DFT results

At the HSE06-D3(BJ)//r2SCAN+rVV10 with a ωB97M-V cluster correction level, the etch step (*Si)Ge(OH)3 + HCl(g) → *SiH + GeCl(OH)3(g) (HCl breaking the last Ge-Si back bond) on slab of Si(111) whose top-layer atoms are each capped with one H (1.15 nm² surface cell) (remark: r2SCAN+rVV10 missed its lab check on barriers) shows a forward barrier from the adsorbed state of 1.92 eV, a transition-state energy relative to the separated reactants of 1.54 eV and a ΔE‡_rev (adsorbed products → TS) of 1.92 eV.
At the ωB97M-V//r2SCAN+rVV10 level, the reaction O-SiMe2(NMe2)* + H2O → O-SiMe2(OH)* + HNMe2 (co-reactant's ligand exchange; following O-H* + SiMe2(NMe2)2 → O-SiMe2(NMe2)* + HNMe2; the grafted Si is bonded to one O of the surface) on α-cristobalite SiO2(101) with 4.9 single silanols per nm² (1.63 nm² cell) (remark: r2SCAN+rVV10 missed its lab check on barriers; a higher saddle may lie on the way) shows an Ea (relative to the adsorbed state) of 0.96 eV, a transition-state energy relative to the separated reactants of 0.27 eV and a ΔE‡_rev (adsorbed products) of 0.72 eV.